First-principles data

anatase O<sub>2</sub>Ti, Al<sub>Ti</sub>, charge 0, spin 1/2, about Cs symmetry, nucleus: Ti with 6 O at 1.88 to 2.28 Å, 2.28 Å from the atom with the most spin by DD-PBE0 on HSE06 geometries (remark: a lower, rearranged state exists) → ⁴⁷Ti isotropic hyperfine coupling constant 1.66 MHz, dipolar hyperfine constant T for ⁴⁷Ti (A∥ = a<sub>iso</sub> + 2T) 0.03 MHz, quadrupole coupling constant eQV_zz/h for titanium-47 28.2 MHz, net spin within the atom's Voronoi cell -0.010 electrons
overlayer of SiCl on Si-terminated Mo<sub>5</sub>Si<sub>3</sub>(110), in-plane cell area 1.01 nm² by rev-vdW-DF2 → work function at an adsorbate density of 4.0 nm⁻² 5.38 eV, average QTAIM (Bader) charge per adsorbate at 4.0 nm⁻² -0.07 e, work function at an adsorbate density of 6.0 nm⁻² 5.55 eV, average QTAIM (Bader) charge per adsorbate at 6.0 nm⁻² -0.05 e, work function at an adsorbate density of 7.0 nm⁻² 5.51 eV, average QTAIM (Bader) charge per adsorbate at 7.0 nm⁻² -0.05 e
Ru substituting for one Si atom at a depth of 2.6 Å in Si-terminated RhSi(011) (MnP structure), indices refer to a cell with b < a < c by rev-vdW-DF2 (remark: this method missed its lab check on pure metals) → E<sub>sub</sub> (Ru replacing Si, solid Ru and Si as references) 3.78 eV, energy of the impurity at this site relative to the same kind of site 4.2 Å deep (negative means more stable here) -0.18 eV
amorphous In-Ga oxide (In:Ga = 2:1), Ga atom (neighbours O at 1.81, 1.82 and 1.84 Å; nearest metal In at 3.20 Å; 1.93 Å from the defect) with the most spin in its sphere at an O vacancy (charge +1; the missing O was bonded to 2 In and 1 Ga; nearest metals Ga at 1.9 Å, In at 2.0 Å, In at 2.7 Å, In at 3.3 Å and In at 3.5 Å) by HSE06 on r2SCAN geometries (remark: a learned potential made the glass; it may ionize in a larger cell; this form is never the stable one in HSE06) → integrated s spin density within the atom's PAW sphere 0.061 electrons, p spin population ρ<sub>p</sub> inside the atom's PAW sphere 0.082 electrons, on-site d spin population (PAW sphere) 0.011 electrons
diamond cubic Si (Fd-3m), Bi on Si's site next to a vacancy of Si, net spin 1 μB at charge 0 and 2 μB at charge -1 by HISS (remark: the spin is unsure; may be a broken-symmetry spin state; this method missed its lab check) → (0/-) CTL above the VBM 1.08 eV, (0/-) CTL below the CBM 0.34 eV
the gas-phase reaction ZrCp2Me2 + NH3 → ZrCpMe2(NH2) + CpH by ωB97M(2)//PBE0-D3(BJ) (remark: not checked against measurements; the barrier from the reactants' complex may be much higher) → one-step activation enthalpy at 298 K relative to the separated reactants 162.2 kJ/mol
amorphous InGaZnO_x (In/Ga/Zn molar ratio 2/1/3), O atom (neighbours Zn at 1.91 Å (which has 4 O), Zn at 1.97 Å (4 O), Zn at 2.01 Å (4 O), Ga at 2.15 Å (5 O); 2.49 Å from the defect) at interstitial H (charge 0; as H on metal; nearest metals Zn at 1.7 Å, In at 2.0 Å, Zn at 2.8 Å, Zn at 2.9 Å and Zn at 3.0 Å) by LAK on r2SCAN geometries (remark: a learned potential made the glass; the structure isn't a minimum in HSE06; this form is never the stable one in HSE06) → A<sub>iso</sub>(¹⁷O) -21.9 MHz, ¹⁷O hyperfine tensor eigenvalue closest to zero -6.0 MHz, ¹⁷O HFC tensor principal value of intermediate magnitude -6.2 MHz, largest-magnitude principal value of the ¹⁷O hyperfine tensor -53.4 MHz
α-cristobalite SiO2(101) with 4.9 single silanols per nm², C atom (bonded to 3 H and Al) of intact adsorbed AlMe, coverage 0.61 per nm² by r2SCAN on r2SCAN+rVV10 geometries → Bader atomic charge q(C) in the electronic ground state -0.68 e, q<sub>Bader</sub>(C) with the core hole (hole charge included) -1.35 e, screening electrons gained by the adsorbate with the core hole (Bader count, which overstates charge transfer) 0.16